Computed values

1. I4InK2Na [#10]: r2SCAN+SOC r2SCAN gap with the coupling 2.99 eV
2. AcAgCl4 [C2/m]: r2SCAN+SOC valence spin splitting 0.00 meV, valence spin splitting coefficient α 0.00 eV Å, conduction spin splitting 0.00 meV, conduction spin splitting coefficient α 0.00 eV Å
3. Ni2Sc2Y [#127]: DFT-r2SCAN field gradient Vzz (Y) 3.43 ×10²¹ V/m², field gradient's asymmetry (Y) 0.00, field gradient Vzz (Sc) 3.47 ×10²¹ V/m², field gradient's asymmetry (Sc) 0.57, quadrupole coupling size (Sc) 18.5 MHz, highest NQR line (Sc) 3.82 MHz
4. CoLaSb3 [#57]: DFT-r2SCAN formation energy -0.63 eV/atom
5. Mg2NiRuSb2 [Ibam]: DFT-HSE06 calculated band gap with spin-orbit coupling 0.00 eV
6. Fe6GaIr [#166]: DFT-r2SCAN site moments (Ir) 0.92 μB, site moments (Ga) -0.10 μB
7. Cs2PaS6Y2 [#12]: DFT-HSE06 calculated least direct gap 1.96 eV
8. AuLiO8Yb4 [#65]: DFT-r2SCAN electrons per atom (filled shells, Yb 5d) 1.2, band centre from the valence band top (filled shells, Yb 5d) -3.18 eV, electrons per atom (filled shells, Yb 4f) 13.1, band centre from the valence band top (filled shells, Yb 4f) -1.57 eV, electrons per atom (filled shells, Au 5d) 8.7, band centre from the valence band top (filled shells, Au 5d) -4.98 eV
9. CuFe2V3O12 [P-1]: r2SCAN+U electron effective mass 41.00 m_e
10. Zr3As2P [P-3m1]: DFT-r2SCAN formation energy -1.36 eV/atom
11. Ir3Se6Te2 [#148]: DFT-r2SCAN field gradient Vzz (Te) 23.2 ×10²¹ V/m², field gradient's asymmetry (Te) 0.00, field gradient Vzz (Se) -31.0 ×10²¹ V/m², field gradient's asymmetry (Se) 0.92
12. AcIn(PO4)2 [P-3]: DFT-r2SCAN distance to the next valence band 0.00 eV
13. Ir5MgV4 [#123]: DFT-r2SCAN mean Bader basin volume (Mg) 5.1 Å³, mean Bader basin volume (V) 8.9 Å³, mean Bader basin volume (Ir) 19.9 Å³
14. Y6Bi5Sb [C2/m]: r2SCAN+rVV10 bulk modulus 61 GPa
15. Ag3Ca2Cu [#69]: DFT-r2SCAN colour CIELAB (L*) 87, colour CIELAB (a*) -4, colour CIELAB (b*) 7, colour CIELAB (C*) 8
16. C9H11CuNO3 [#2]: r2SCAN+rVV10 shifted to the HSE06 gap refractive index at long wavelengths 1.68, electronic permittivity 2.81, refractive index at 589 nm 1.71, birefringence at long wavelengths 0.210, birefringence at 589 nm 0.232, Abbe number 32
17. Pd2RhTe6 [#12]: r2SCAN+rVV10 volume 26.8 Å³/atom
18. Br9CaCs3Sr2 [#164]: r2SCAN+rVV10 nearest neighbours (Ca–Br) 2.83 Å, nearest neighbours (Sr–Br) 2.95 Å, nearest neighbours (Cs–Br) 4.11 Å
19. CaPtCl6 [C2/c]: DFT-HSE06 calculated band gap 3.28 eV
20. NiC4O4·4H2O [#15]: r2SCAN+U+rVV10 magnetic moment 0.00 μB/atom
21. rocksalt SeTb: DFT-r2SCAN states at the Fermi level per eV per atom of its element (Tb 5d) 0.78, states at the Fermi level per eV per atom of its element (Se 4p) 0.080
22. Mg3RhZn8 [#160]: DFT-r2SCAN plasma frequency 3.92 eV, rms Fermi velocity 6.69 ×10⁵ m/s, resistivity times mean free path 23.8 ×10⁻¹⁶ Ω m², lowest plasma frequency 3.84 eV, highest plasma frequency 4.06 eV, resistivity times mean free path along best axis 20.3 ×10⁻¹⁶ Ω m²
23. LaNi2Si [Cmcm]: DFT-r2SCAN unscreened plasma energy of free electrons 3.96 eV, least unscreened plasma energy over polarisations 3.17 eV, lowest plasmon 13.61 eV, plasmonic quality −ε1/ε2 at 633 nm 0.06, sunlight absorbed by an opaque piece 42 %, daylight through a 10 nm film 26 %
24. Li4Nd3Ge4 [Immm]: DFT-r2SCAN interband ε2 (3 eV) 14, interband ε2 (5 eV) 9.9